{"formula": "adsorbed SiH₂Cl on Ru(0001)", "xc": "rev-vdW-DF2", "remark": "some starts fell apart, so it may be short-lived", "Bader charge on the adsorbate (net) [e]": 0.14, "work function change upon adsorption at one adsorbate per 1.02 nm² [eV]": -0.04, "maximum harmonic vibrational wavenumber of the adsorbate [cm⁻¹]": 1731}
{"formula": "gaseous Mn(CO)4", "xc": "ωB97M-V//PBE0-D3(BJ)", "remark": "a ground state's spin is unsure", "energy of the quartet relative to the doublet [kJ/mol]": 8.3}
{"formula": "Si dangling bond bonded to two Si atoms and one Ge atom near the SiO₂/strained Si₀.₇₅Ge₀.₂₅(110) interface, Si₀.₇₅Ge₀.₂₅ at the in-plane lattice constant of Si", "case": "0.9 Å into the Si0.75Ge0.25 from interface 2", "xc": "DFT-HSE06", "remark": "one site in one model; this method failed its lab check on Si and SiC", "U_eff (q = 0) [eV]": 0.93}
{"formula": "4H-SiC", "sg": "P63mc", "case": "Be on Si's site, on the 2b site with 4 C neighbours at a mean 1.89 Å, in the growth that favours it most, with chemical potentials relative to the elements of -0.43 eV for Be and -0.59 eV for Si", "xc": "r²SCAN with HSE06 band edges + a polaron self-interaction correction", "remark": "a lower state may be missing; not checked against measurements", "defect formation energy ΔH_D,q (q = -1, E_F = E_V) [eV]": 4.50}
{"formula": "wurtzite CdS", "case": "Cl in an interstitial position, in the growth that favours it most, with chemical potentials relative to the elements of -1.35 eV for Cl", "xc": "r²SCAN+rVV10 with HSE06 band edges", "remark": "a lower state may be missing; not checked against measurements", "defect formation energy ΔH_D,q (q = +1, E_F = E_V) [eV]": 1.17, "defect formation energy ΔH_D,q (q = -1, E_F = E_V) [eV]": 3.15, "defect formation energy E^f for a mid-gap Fermi level [eV]": 2.04}
{"formula": "(223)[1-10] symmetric tilt CSL boundary (Σ = 17) in diamond-lattice C", "xc": "DFT-PBEsol", "remark": "not checked against measurements; a lower structure may exist", "grain boundary energy [J m-2]": 2.483}
{"formula": "H-covered Si(001)-2×1, with its top layer of Ge", "case": "reaction H* + H* → H2(g) (recombinative desorption) with one atom from each of two neighbouring top atoms that aren't dimerised (GeH-H and GeH-H), 2.36 nm² cell", "xc": "transition-state theory on HSE06-D3(BJ)//r²SCAN+rVV10", "remark": "r2SCAN+rVV10 missed its lab check on barriers; a lower path may exist", "base-10 logarithm of the barrier-crossing rate constant in s⁻¹ at 400 °C": -2.0, "base-10 logarithm of the barrier-crossing rate constant in s⁻¹ at 600 °C": 1.7, "base-10 logarithm of the barrier-crossing rate constant in s⁻¹ at 800 °C": 4.1, "base-10 logarithm of the barrier-crossing rate constant in s⁻¹ at 1000 °C": 5.7}
{"formula": "parallel-stacked bilayer WS₂ at the midpoint of the sliding path from AbA BcB to AbA CaC", "case": "at +4% biaxial strain, sites lettered from the bottom, anions in capitals", "xc": "DFT (LDA)", "remark": "not checked against measurements", "energy difference ΔE with respect to the AbA BcB stacking order [meV per unit cell]": 20.41, "perpendicular distance between facing atomic planes of neighbouring layers [Å]": 3.016}
{"formula": "TiAlN2", "sg": "I41/amd", "case": "Mn on N's site, an ordered alloy", "xc": "PBEsol on r²SCAN geometries", "remark": "not checked against measurements", "defect formation energy of dissolved Mn, chemical potentials set by bulk Mn and N₂ [eV]": 8.51}
{"formula": "amorphous TiO₂ surface bearing 4.1 OH groups per nm²", "case": "reaction O-H* + HfCl4 → O-HfCl3* + HCl at a full inhibitor layer of 3-hexyne (bound by hexyne + H* → C6H11*; 2.7 per nm²), less one molecule per cell,, 1.46 nm² cell, gas at 10 Pa", "xc": "transition-state theory on optB88-vdW//r²SCAN+rVV10", "remark": "not checked against measurements; an unconfirmed saddle; one patch of a glass that a learned potential made; with estimated vibrations", "activation energy of the reaction from the adsorbed state, from the local Arrhenius slope at 250 °C [eV]": 0.84, "decadic logarithm of the rate coefficient in s⁻¹ for reaction out of the adsorbed state at 250 °C": 5.0, "log10 of the reactive sticking probability at 250 °C": 0.0}
{"formula": "m-ZrO₂", "case": "Hg replacing Zr, charge -2, atom: Zr with 7 O at 1.96 to 2.33 Å, 3.9 Å from the defect", "xc": "DFT-r2SCAN", "ground-state q_Bader(Zr) [e]": 2.63, "shift in the QTAIM atomic charge of Zr from its value in the defect-free crystal [e]": -0.03}
{"formula": "β-Ga₂O₃", "case": "C replacing O, threefold (two tetrahedral Ga neighbors) O site, neutral, C relaxed off the site, 1e20 defects/cm³", "xc": "r²SCAN + T-matrix and Boltzmann transport", "remark": "this method missed its lab check", "⟨τ_ph-def⁻¹⟩ at 1.5 THz (mass difference only) [ns⁻¹]": 0.0012, "⟨τ_ph-def⁻¹⟩ at 2 THz (mass difference only) [ns⁻¹]": 0.0041, "⟨τ_ph-def⁻¹⟩ at 3 THz (mass difference only) [ns⁻¹]": 0.019, "⟨τ_ph-def⁻¹⟩ at 4 THz (mass difference only) [ns⁻¹]": 0.074, "⟨τ_ph-def⁻¹⟩ at 6 THz (mass difference only) [ns⁻¹]": 2.5}
{"formula": "monoclinic HfO₂(010) slab contacted on both sides by TiN(001), with a surplus of 3.7 O atoms nm⁻²", "case": "O atom (bonded to 3 Hf at 2.00 to 2.08 Å; 3.1 Å from the defect's centre; 4.4 Å into the monoclinic HfO2(010) from the electrode's outer plane) at interstitial O (1.7 Å into the monoclinic HfO2(010) from the electrode's outer plane) in a stack", "xc": "r²SCAN ΔSCF", "remark": "atoms' shifts narrowly missed their lab check; one small model of the interface; includes a wider rearrangement of the stack", "ΔE_B(O 1s) relative to the same atom in the defect-free system [eV]": 0.29}
{"formula": "gas-phase ion-pair formation e⁻ + Rh(EtCp)(cod) → Rh(EtCp)⁻ + cod⁺ + e⁻", "case": "cod: 1,5-cyclooctadiene", "xc": "B2GP-PLYP-D3(BJ)//ωB97X-D3(BJ)", "remark": "not checked against measurements; the double hybrid and the other functionals disagree", "0 K thermochemical threshold energy [eV]": 12.19}
{"formula": "the reaction Mo(CO)6(g) + 2 SiH4(g) → MoSi2(s) + 6 CO(g) + 4 H2(g)", "xc": "ωB97M-V with measured sublimation enthalpies and rev-vdW-DF2's formation energy of the solid", "remark": "this method missed its lab check", "reaction enthalpy ΔH at T = 298 K [eV]": 0.44}
{"formula": "the reaction RhCl3* + Al* → RhCl2* + AlCl* on Al/Rh-terminated RhAl(110)", "xc": "r²SCAN+rVV10//rev-vdW-DF2", "remark": "the same calculation in rev-vdW-DF2 missed its lab check; a lower minimum lies just before the saddle; no saddle was found on the path; the top lies below the separated reactants or products", "ΔE_max of the proposed path vs. separately adsorbed reactants [eV]": -0.41}
{"formula": "*CH₃CHO → *CH₂CHO + *H over Mo(110)", "xc": "RPBE//rev-vdW-DF2", "activation energy from the adsorbed reactant [eV]": 0.45, "transition-state energy relative to the gas-phase reactant [eV]": -0.69}
{"formula": "initially bare monoclinic HfO2(-111), then modified (O replaced by 2 F: 0.8 per nm²)", "case": "recoil ejection of HfF from the surface, kick along the outward normal to the group HfF as a whole with ligands that it shared with its neighbours, which has 5 Hf-O, 1 Hf-F and 1 F-Hf bonds to the surface and whose Hf lies 1.23 Å below the highest atom, 1.31 nm² cell at 0 K, one trajectory after a recoil of 19.28 eV", "xc": "r²SCAN molecular dynamics", "remark": "may be off, as the trajectory didn't conserve energy well", "ΔPE at 146.69 fs [eV]": 13.03, "ΔPE at 186.24 fs [eV]": 13.02, "ΔPE at 226.66 fs [eV]": 13.85, "ΔPE at 275.3 fs [eV]": 13.24, "ΔPE at 327.47 fs [eV]": 13.88}
{"formula": "non-crystalline In-Zn oxide of metal composition In:Zn = 1:3", "case": "O atom (neighbours Zn at 1.97 Å (which has 4 O), Zn at 1.99 Å (4 O), Zn at 1.99 Å (4 O), In at 2.16 Å (5 O)), defect-free, quenched sample 1", "xc": "DFT-r2SCAN", "remark": "not checked against measurements; a learned potential made the glass", "initial-state O 1s core-level shift (CLS) from the mean O binding energy in the defect-free film [eV]": 0.48}
{"formula": "H atom in an interstitial position near the boundary between nitrided SiO₂ and 4H-SiC polar faces", "case": "1.9 Å into the amorphous SiO2 from interface 1, the Si face, (0001), of 4H-SiC against nitrided SiO2, bonded to 1 N at charge +1, bonded to 1 Si at charge -1", "xc": "DFT-r2SCAN", "remark": "one site in one model; shallow levels aren't counted", "equilibrium charge state for E_F = E_VBM of 4H-SiC [e]": 1, "equilibrium charge state at E_F = E_C in 4H-SiC [e]": -1}
{"formula": "aqueous Si(OSiH₃)₂(OH)–F + H2O reaction (Si–F cleavage assisted by HF, cluster model of fluorinated SiO₂)", "case": "3 further explicit waters, etchant at 1 mol/L, an alternative to the lowest path found, associative path", "xc": "ωB97M-V/C-PCM//B3LYP-D4", "remark": "this method missed its lab check", "maximum Gibbs energy rise from the reactants or any minimum to a later transition state at 25 °C [kJ/mol]": 92.2}
{"formula": "gas-phase dissociation HfH(iPr)3 → HfH(iPr)2 + iPr", "xc": "r²SCAN-D4//ωB97X-D3(BJ)", "remark": "not checked against measurements", "energy required to break the bond at T = 0 K [eV]": 2.94}
{"formula": "β-Si₃N₄(0001) surface with 6.0 NH₂/nm² and 6.0 NH/nm²", "case": "reaction N-H* + SiH2Cl2 → N-SiHCl2* + H2 (first ligand exchange), 1.50 nm² cell", "xc": "transition-state theory on r²SCAN+rVV10", "remark": "this method missed its lab check on barriers; other bonds change too", "log10 of the barrier-crossing rate in s⁻¹ per vacant site from the gas phase at 100 °C and 1 Torr": -7.0, "log10 of the barrier-crossing rate in s⁻¹ per vacant site from the gas phase at 200 °C and 1 Torr": -5.5, "log10 of the barrier-crossing rate in s⁻¹ per vacant site from the gas phase at 300 °C and 1 Torr": -4.5, "log10 of the barrier-crossing rate in s⁻¹ per vacant site from the gas phase at 400 °C and 1 Torr": -3.7, "log10 of the rate constant (s⁻¹) for reaction from the adsorbed state at 100 °C": -2.4, "log10 of the rate constant (s⁻¹) for reaction from the adsorbed state at 200 °C": 0.6}
{"formula": "the gas-phase dissociative electron attachment e⁻ + MnBr(CO)2 → MnBr(CO)⁻ + CO", "xc": "PBE0-D3(BJ)//ωB97X-D3(BJ)", "remark": "not checked against measurements", "0 K thermochemical threshold energy [eV]": -0.54}
{"formula": "amorphous InGaZnO4", "case": "O atom (bonded to 2 In and 1 Ga; 3.89 Å from the defect) at interstitial H (charge -1; as a hydroxyl; nearest metals Ga at 2.4 Å, Zn at 2.6 Å, In at 2.8 Å, Ga at 3.1 Å and Zn at 3.3 Å)", "xc": "DFT-r2SCAN", "remark": "such values missed their lab check; a learned potential made the glass; metals trap two of the electrons, and in HSE06 such forms are almost never as stable as charge +1; includes a lasting rearrangement of the glass; the sign means little, as η is near 1", "¹⁷O QCC (C_Q) [MHz]": 4.02, "electric field gradient asymmetry parameter": 0.94}
{"formula": "bare TiN(100) surface", "case": "H2O adsorbed on a full inhibitor layer of acetylacetone (enol) (bound by Hacac → C5H7O2* + ½ H2; 3.4 per nm²), 1.78 nm² cell", "xc": "r²SCAN+rVV10", "shortest adsorbate–surface O–Ti distance (O of the adsorbate, Ti of the surface) [Å]": 2.12, "shortest adsorbate–surface H–O distance (H of the adsorbate, O of the surface) [Å]": 1.67, "maximum fractional increase in the molecule's O-H bond length upon adsorption [%]": 4, "sum of the Bader net atomic charges over the adsorbed molecule [e]": 0.02}
{"formula": "the aqueous cleavage of the Ge-Si bond of GeH3-SiH3 (a cluster model of SiGe) by F⁻", "case": "3 further explicit waters, etchant at 1 mol/L, direct path with no adduct", "xc": "DLPNO-CCSD(T)/CBS//B3LYP-D4 plus ωB97M-V/SMD solvation", "remark": "this method missed its lab check; ωB97M-V's barriers for Ge and SiGe are far above those from measured etch rates", "maximum Gibbs energy rise from the reactants or any minimum to a later transition state at 25 °C [kJ/mol]": 181.6, "log₁₀(k_TST/s⁻¹) per bond (25 °C, [etchant] = 1 M)": -19.0}
{"formula": "*CH₃CH₂CH₂CH₃ → *CH₃CH₂CH₂CH₂ + *H on the Ni/Si-terminated NiSi(111) facet", "xc": "harmonic transition-state theory on optB88-vdW//rev-vdW-DF2", "remark": "the same calculation in rev-vdW-DF2 missed its lab check on barriers", "log10(k_f/s⁻¹) at 200 °C": -1.3, "log10(k_f/s⁻¹) at 300 °C": 0.9, "log10(k_f/s⁻¹) at 400 °C": 2.5, "log10 of the reverse reaction rate per site in s⁻¹ at unit coverages and 300 °C": -5.7, "log10 of the reaction probability per gas-surface collision at 300 °C": -10.2}
{"formula": "Al₂O₃ on the As-terminated In₀.₅Ga₀.₅As(001) surface", "case": "Ga atom (bonded to 4 As at 2.49 to 2.83 Å; 2.5 Å from the defect's centre; 2.5 Å into the In0.5Ga0.5As from the interface) at an As dangling bond (backed by one As, one Ga and one In) (charge -1; 1.0 Å into the In0.5Ga0.5As from the interface) in a stack", "xc": "PBEsol ΔSCF on HSE06 geometries", "remark": "atoms' shifts narrowly missed their lab check; one small model of the interface; the alloy is an ordered stand-in", "ΔBE(Ga 2p) vs. the interior average of defect-free In₀.₅Ga₀.₅As [eV]": -0.20, "initial-state term of the Ga 2p XPS chemical shift, measured from the mean peak position within the In₀.₅Ga₀.₅As layer of the defect-free model [eV]": -0.23, "Ga 2p final-state shift vs. the average peak position in the interior of the pristine In₀.₅Ga₀.₅As [eV]": 0.03}
{"formula": "wurtzite GaN", "sg": "P63mc", "case": "vacancy of Ga next to a vacancy of N, net spin 1 μB at charge +3 and 2 μB at charge +2", "xc": "DFT-HSE06", "remark": "the spin is unsure; may be a broken-symmetry spin state", "mass-weighted atomic displacement between the relaxed +3 and +2 charge states [amu^½ Å]": 1.95, "ΔR_max between charge states +3 and +2 [Å]": 0.21}
{"formula": "inward diffusion of S at the Al(111) surface", "case": "2.0 S atoms/nm², from its most stable site on the surface to that up to 2.15 Å deep", "xc": "RPBE on rescaled rev-vdW-DF2 geometries", "remark": "not checked against measurements", "overall activation barrier E_a (not ZPE-corrected) [eV]": 2.47}
{"formula": "reaction of HF₂⁻ with Si(OSiH₃)(GeH₃)₂-GeH₃ in water, breaking the Si–Ge bond (cluster model of native-oxide-covered SiGe)", "case": "3 further explicit waters, etchant at 1 mol/L, associative path", "xc": "ωB97M-V/SMD//B3LYP-D4", "remark": "this method missed its lab check; no saddle was found, so a constrained structure stands in for it", "electronic energy of the silicon–germanium bond cleavage transition state (TS2) referenced to the infinitely separated reactants [kJ/mol]": -8.4}